Simulation summary

We ran MACE-MPA-0 (machine-learned potential) on ordered TiW₀.₅Mo₀.₅Si₂ (No. 25) (under biaxial strain of +1.5% in the (001) plane) (remark: doubtful: it relaxed to a cell whose proportions differ from the given one's by over 8%) and found that its E_strain is 5.199 meV/atom and its average in-plane stress (tensile positive) is 3.835 GPa.
We ran PBE+D2 on FeOCl-type titanium nitride bromide (uniaxial strain ∥ [001]: -4.5%) and found that its E_strain is 5.660 meV/atom and its σ (uniaxial, tension positive) is -2.339 GPa.
We ran DFT (PBE) on Zn3S2Te (I-4m2) (-3% biaxial strain in the (001) plane) and found that its E_strain is 10.81 meV/atom and its average in-plane stress (tensile positive) is -2.586 GPa.
When WGeSi (No. 8) (uniaxial strain ∥ [010]: -1.5%) is calculated with SevenNet-l3i5 (machine-learned potential), the E_strain is 1.395 meV/atom and the σ (uniaxial, tension positive) is -1.975 GPa.
When In₂AlN₂As (No. 6) (under biaxial strain of -1.6% in the (010) plane) is calculated with MACE-MPA-0 (machine-learned potential), the E_strain is 4.481 meV/atom and the average in-plane stress (tensile positive) is -2.615 GPa.
We ran PET-OMAD-S (machine-learned potential) on Cd₃SSeTe (No. 156) (under biaxial strain of -3% in the (112̄0) plane) and found that its E_strain is 12.06 meV/atom and its average in-plane stress (tensile positive) is -2.222 GPa.
When TiSi₂O₆ (No. 5) (under biaxial strain of +1.5% in the (001) plane, other dimensions fixed) is calculated with r²SCAN+D3(BJ), the E_strain is 1.283 meV/atom and the average in-plane stress (tensile positive) is 0.966 GPa.
We ran MEAM (force field) on Fe2Co3Ni2 (I4mm) (+3.6% uniaxial strain along [110], other dimensions held) and found that its E_strain is 10.86 meV/atom and its σ (uniaxial, tension positive) is 8.337 GPa.